Within PBEsol, BeSrSi (Pnma, #62) is found to have a volumetric mass density of 3.173 g/cc, an average nearest-neighbour interatomic distance of 2.506 angstrom, a unit-cell parameter a of 7.338 angstrom, a lattice parameter b of 3.849 angstrom, a cell length c of 9.244 angstrom and an avg. NN distance at the Be site (4 neighbors) of 2.272 angstrom.
SnNiRe (P$\bar{4}$3m, #215) (at 15 GPa) was studied in MS0, where its net magnetization equals 0.10 μB/atom.